Computed values

[rev-vdW-DF2] MgZnO2 in P3m1, +1.2% uniaxial strain along [0001]: atomic volume = 12 Å³ per atom
[PET-MAD-S 1.6 (machine-learned potential)] rhombohedral Si4Ge5C in R3m: formation energy from the elements = 0.3 eV/atom
[rev-vdW-DF2] orthorhombic AlB3N2As2 in Pmm2, 4 GPa: distance from boron to the furthest atom in its first coordination sphere = 1.718 Å, volumetric change = -7.329 %
[MACE-MPA-0 (machine-learned potential)] monoclinic TiWNb2O8 in Pm, (001) in-plane biaxial strain of +0.8%: atomic volume = 12 Å³ per atom
[HSE06@PBE] rhombohedral MgBaC2O6 in R-3m: theoretical E_g = 6.2 eV
[GGA-PBEsol] TaTiN2 in P-6: atomic volume = 11 Å³ per atom
[PET-MAD-S 1.6 (machine-learned potential)] orthorhombic MoW3O12 in Amm2, uniaxially strained by +1.2% along [010]: atomic volume = 14 Å³ per atom
[PET-OMAD-S (machine-learned potential)] orthorhombic In3PAs2 in Imm2: formation energy from the elements = -0.2 eV/atom
[LDA (VWN)] trirutile nickel tantalate, magnetic moments reversed on every other (001) plane (remark: doubtful: it includes the strain energy of another functional's geometry): energy with respect to the ferromagnetically initialized state = -4.54 meV per Ni atom
[rev-vdW-DF2] trigonal Sn2Si4C3Ge3 in P3m1: mean density of states in a window of roughly ±0.4 eV centred on E_F = 0.216 states/eV per atom
[LDA] InGaAlAs3 in P63mc: theoretical E_g = 0.0 eV
[MACE-MPA-0 (machine-learned potential)] rhombohedral MoZrCN in R3m: second-order elastic constant C44 = 116.5 GPa